First-principles data

WTaS3Se [Pm, No. 6] | HSE06+D3(BJ) | density of states within about 0.4 eV of the Fermi energy: 0.303 states/eV per atom
BaSrPt8B2 [P6/mmm], C substituting for B, 1 in 6 | DFT (r2SCAN) | density of states within about 0.4 eV of the Fermi energy: 0.456 states/eV per atom